Computed values

LaCd2SbO6 [R3] by HSE06 hybrid DFT -> computed direct band gap 3.33 eV, calculated density 7.14 g/cm3
rubidium tellurite [P-3] by HSE06 hybrid DFT -> computed direct band gap 4.95 eV